Calculated properties

## cubic KYbBr₃ in Pm-3m
MACE-MPA-0 (machine-learned potential) results
shear modulus (Hill average): 11.28 GPa
Young's modulus (Hill average): 28.73 GPa
elastic constant C11: 44.38 GPa
elastic constant C12: 9.50 GPa
elastic constant C44: 8.37 GPa
Poisson's ratio (Hill average): 0.273